Simulation summary

At the r2SCAN on r2SCAN+rVV10 geometries level, a free-standing (110) film of 6 cation layers cut from tetragonal (P42/nmc) HfO2 (indexed on a 3.6 × 3.6 × 5.2 Å cell, with 1 HF taken up on each face per 26 Å² cell) (remark: not checked against measurements; it may have no barrier to the lower form; sensitive to the arrangement of H; only metastable) shows a magnitude of the difference between its faces' vacuum levels of 0.02 eV.
According to r2SCAN+rVV10, a c-ZrO2 (111) slab in vacuum (Fm-3m, 5 cation layers) (45 Å² surface cell, 2 H2O added to each of the top and bottom faces) (remark: not checked against measurements; the film left that phase as it relaxed, and what it became depends on the search; sensitive to the arrangement of H) has a magnitude of the difference between its faces' vacuum levels of 0.25 eV.
At the PBEsol on r2SCAN+rVV10 geometries level, a vacuum-separated Hf0.5Zr0.5O2 (010) slab containing 6 cation planes and constructed from the non-centrosymmetric orthorhombic structure (space group Pca2_1) (spontaneous polarization along c, Hf and Zr on alternating atomic planes, substitutional NH on O sites at 2 per 27 Å² of each surface) (remark: not checked against measurements; sensitive to the arrangement of H) shows a magnitude of the difference between its faces' vacuum levels of 0.00 eV.